Compound & Symmetry & System & Theory & Remark & Lattice thermal conductivity κ$_L$ at 300 K in the mass-only approximation for defect scattering [W/(m K)] \\
\hline
alpha-Al2O3 & R-3c & Zn on Al's site, charge -1, no free-carrier scattering, 1e20 defects/cm³, averaged over directions & PBEsol (partly with r2SCAN force constants) + T-matrix and Boltzmann transport & the same calculation in r2SCAN missed its lab check on dopants that give free carriers & 32.5 \\